Crystal  Case  Theory  Remark  Result
indium zinc oxide (amorphous, 1 In per 2 Zn)  O atom (neighbours Zn at 2.02 Å (which has 4 O), In at 2.12 Å (5 O), Zn at 2.16 Å (5 O), In at 2.19 Å (4 O); 2.85 Å from the defect) at an O vacancy (charge 0; the missing O was bonded to 2 In and 1 Zn; nearest metals Zn at 1.6 Å, In at 1.7 Å, In at 1.8 Å, In at 3.3 Å and Zn at 3.6 Å), smeared by 1 eV, energy axis anchored to the peak position measured for ZnO  LAK with a full core hole on r2SCAN geometries  such values missed their lab check; a learned potential made the glass  onset of the O K-edge absorption (where the cross-section reaches 0.25 Mb) 531.12 eV; centroid of the O K-edge absorption (over 528 to 548 eV) 538.36 eV; peak energy of the O K-edge absorption (1st of 5 peaks) 532.2 eV; peak energy of the O K-edge absorption (2nd of 5 peaks) 534.2 eV; peak energy of the O K-edge absorption (3rd of 5 peaks) 537.1 eV; peak energy of the O K-edge absorption (4th of 5 peaks) 540.8 eV
a-InGaZnO4 (low density, 5.53 g/cc)  O atom (neighbours Ga at 1.82 Å (which has 4 O), Ga at 1.89 Å (5 O), Zn at 2.01 Å (5 O)), quenched sample no. 6, free of defects, convolved with a 1 eV broadening function, energies calibrated on the observed peak of ZnO  LAK with a full core hole on r2SCAN geometries  such values missed their lab check; a learned potential made the glass  onset of the O K-edge absorption (where the cross-section reaches 0.25 Mb) 532.32 eV; centroid of the O K-edge absorption (over 528 to 548 eV) 538.64 eV; peak energy of the O K-edge absorption (the only peak) 535.2 eV
amorphous In-Ga-Zn oxide (In:Ga:Zn = 2:1:3)  O atom (neighbours Ga at 1.85 Å (which has 4 O), Zn at 2.06 Å (3 O), In at 2.12 Å (5 O), Zn at 2.16 Å (4 O); 2.47 Å from the defect) at an O vacancy (charge 0; the missing O was bonded to 1 Ga and 2 Zn; nearest metals Ga at 1.4 Å, Zn at 1.5 Å, Zn at 2.1 Å, Zn at 3.1 Å and In at 3.5 Å), 1 eV broadening, energy scale calibrated to ZnO's measured peak  r2SCAN with half a core hole  such values missed their lab check; a learned potential made the glass  onset of the O K-edge absorption (where the cross-section reaches 0.25 Mb) 531.76 eV; centroid of the O K-edge absorption (over 528 to 548 eV) 538.93 eV; peak energy of the O K-edge absorption (1st of 3 peaks) 534.8 eV; peak energy of the O K-edge absorption (2nd of 3 peaks) 537.3 eV; peak energy of the O K-edge absorption (3rd of 3 peaks) 540.7 eV
amorphous In-Ga-Zn oxide (In:Ga:Zn = 2:1:1)  mean spectrum of 8 random O atoms, defect-free, quenched sample 8, 1 eV broadening, energy scale calibrated to ZnO's measured peak  LAK with a full core hole on r2SCAN geometries  such values missed their lab check; a learned potential made the glass  onset of the O K-edge absorption (where the cross-section reaches 0.25 Mb) 532.18 eV; centroid of the O K-edge absorption (over 528 to 548 eV) 538.46 eV; peak energy of the O K-edge absorption (the only peak) 534.0 eV
gallium zinc oxide (amorphous, 1 Ga per 5 Zn)  O atom (neighbours Zn at 1.92 Å (which has 4 O), Zn at 1.92 Å (3 O), Zn at 1.99 Å (4 O), Zn at 2.08 Å (4 O)), quenched sample no. 5, free of defects, convolved with a 1 eV broadening function, energies calibrated on the observed peak of ZnO  r2SCAN with half a core hole  such values missed their lab check; a learned potential made the glass  onset of the O K-edge absorption (where the cross-section reaches 0.25 Mb) 532.00 eV; centroid of the O K-edge absorption (over 528 to 548 eV) 538.95 eV; peak energy of the O K-edge absorption (the only peak) 537.4 eV
gallium zinc oxide (amorphous, 1 Ga per 1 Zn)  O atom (neighbours Ga at 1.84 Å (which has 5 O), Ga at 1.88 Å (4 O), Zn at 1.96 Å (4 O)), quenched sample no. 3, free of defects, convolved with a 1 eV broadening function, energies calibrated on the observed peak of ZnO  r2SCAN with half a core hole  such values missed their lab check; a learned potential made the glass  onset of the O K-edge absorption (where the cross-section reaches 0.25 Mb) 531.99 eV; centroid of the O K-edge absorption (over 528 to 548 eV) 539.58 eV; peak energy of the O K-edge absorption (1st of 3 peaks) 534.5 eV; peak energy of the O K-edge absorption (2nd of 3 peaks) 538.2 eV; peak energy of the O K-edge absorption (3rd of 3 peaks) 541.9 eV
amorphous 3:2:1 indium-gallium-zinc oxide  O atom (of a hydroxyl; neighbours Ga at 1.99 Å (which has 5 O), In at 2.25 Å (6 O), In at 2.28 Å (6 O); H at 1.008 Å; 1.01 Å from the defect) at interstitial H (charge +1; as a hydroxyl; nearest metals In at 2.6 Å, In at 2.6 Å, Ga at 2.6 Å, Ga at 2.7 Å and In at 3.0 Å), smeared by 1 eV, energy axis anchored to the peak position measured for ZnO  r2SCAN with half a core hole  such values missed their lab check; a learned potential made the glass  onset of the O K-edge absorption (where the cross-section reaches 0.25 Mb) 533.13 eV; centroid of the O K-edge absorption (over 528 to 548 eV) 540.24 eV; peak energy of the O K-edge absorption (1st of 2 peaks) 535.4 eV; peak energy of the O K-edge absorption (2nd of 2 peaks) 541.1 eV
amorphous 10:1:1 indium-gallium-zinc oxide  O atom (of a hydroxyl; neighbours In at 2.16 Å (which has 6 O), In at 2.22 Å (5 O), In at 2.46 Å (6 O); H at 0.970 Å; 0.97 Å from the defect) at interstitial H (charge +1; as a hydroxyl; nearest metals In at 2.5 Å, In at 2.6 Å, In at 2.6 Å, In at 2.8 Å and In at 3.1 Å), smeared by 1 eV, energy axis anchored to the peak position measured for ZnO  LAK with a full core hole on r2SCAN geometries  such values missed their lab check; a learned potential made the glass; includes a lasting rearrangement of the glass  onset of the O K-edge absorption (where the cross-section reaches 0.25 Mb) 533.21 eV; centroid of the O K-edge absorption (over 528 to 548 eV) 539.25 eV; peak energy of the O K-edge absorption (1st of 3 peaks) 535.3 eV; peak energy of the O K-edge absorption (2nd of 3 peaks) 540.1 eV; peak energy of the O K-edge absorption (3rd of 3 peaks) 541.8 eV